r2SCAN molecular dynamics run on monoclinic HfO₂(1̄11) after chlorination, with terminal and bridging Cl densities of 2.3 and 6.9 per nm², one impact of a neutral 15 eV Ar atom, impinging along the normal, 0.1 Å off the middle of the widest gap between top atoms, lateral distances 0.14 Å to O sitting 0.6 Å below the top and 1.89 Å to Hf sitting 0.1 Å below the top, 0 K slab, depths referenced to the host's top atom (positive below, negative above) (remark: the total energy wasn't well conserved; one trajectory, not a mean) finished: lattice kinetic energy of the slab at time 1.3 fs = 0.00 eV, lattice kinetic energy of the slab at time 8.9 fs = 0.00 eV, lattice kinetic energy of the slab at time 16.6 fs = 0.00 eV, lattice kinetic energy of the slab at time 24.3 fs = 0.05 eV, lattice kinetic energy of the slab at time 32.3 fs = 0.38 eV, lattice kinetic energy of the slab at time 43.1 fs = 1.68 eV
r2SCAN molecular dynamics run on chlorine-terminated Si₀.₅Ge₀.₅ (100) in the 2×1 reconstruction with singly capped dimer atoms, one impact of a neutral 5 eV H atom, incident at 0° to the surface normal, trajectory 0.53 Å from Cl (height 2.0 Å above the top) and 1.22 Å from a top-level Ge, 0 K slab, depth zero at the host's highest atom and increasing inward (remark: one trajectory, not a mean) finished: lattice kinetic energy of the slab at time 0.3 fs = 0.00 eV, lattice kinetic energy of the slab at time 2.3 fs = 0.00 eV, lattice kinetic energy of the slab at time 4.4 fs = 0.00 eV, lattice kinetic energy of the slab at time 6.4 fs = 0.01 eV, lattice kinetic energy of the slab at time 7.5 fs = 0.02 eV, lattice kinetic energy of the slab at time 9.3 fs = 0.14 eV
r2SCAN molecular dynamics run on free monolayer of h-BN, one impact of a neutral 50 eV Ar atom, incident at 75° from the normal, on a line that passes 1.94 Å from N at the top and 1.56 Å from B at the top, slab at 0 K, depths below the host's highest atom, negative above it (remark: one trajectory, not a mean) finished: lattice kinetic energy of the slab at time 158.3 fs = 2.08 eV
r2SCAN molecular dynamics run on (101) surface of α-cristobalite (SiO₂) with 4.9 F nm⁻², one impact of a neutral 50 eV Ar atom, normal incidence, impact parameters 0.67 Å to F (0.9 Å above the surface) and 1.21 Å to Si (0.6 Å below), slab at 0 K, depth measured from the topmost host atom, positive inward (remark: one trajectory, not a mean) finished: lattice kinetic energy of the slab at time 211.2 fs = 17.66 eV, lattice kinetic energy of the slab at time 335.4 fs = 11.33 eV